Compound  Functional  Remark  Result
AlAs/In0.375Al0.625P on AlAs(110)  HSE06 with spin–orbit coupling  -  electron barrier from the first layer into the second -0.032 eV; hole barrier from the first layer into the second 0.220 eV; computed first layer's gap 1.992 eV; computed second layer's gap 2.181 eV
BeTe (001) with a WIr overlayer  r2SCAN with HSE06 band edges  this method failed its lab check  electron barrier 1.97 eV; hole barrier 0.44 eV
orthorhombic RuP₂ (010) with a trigonal Sb₂Te (0001) overlayer  r2SCAN+rVV10  this method failed a lab check: work of separation  work of separation 0.76 J/m²
Si0.03125Ge0.96875/Si0.28125Ge0.71875 on Ge(110)  HSE06 with spin–orbit coupling  -  electron barrier from the first layer into the second -0.012 eV; hole barrier from the first layer into the second 0.166 eV; computed first layer's gap 0.724 eV; computed second layer's gap 0.878 eV